ordered Hf0.5Zr0.5O2 [Cmmm, orthorhombic], Ag substitutional on Hf by r2SCAN => Bader charge on Ag for defect charge state q = +1 1.59 e, Bader charge on Ag for defect charge state q = 0 1.45 e, Bader charge on Ag for defect charge state q = -2 1.09 e, Bader charge on Ag for defect charge state q = -3 0.72 e
γ-InSe [R3m], interstitial Ag by r2SCAN+rVV10 => Bader charge on Ag for defect charge state q = +1 0.44 e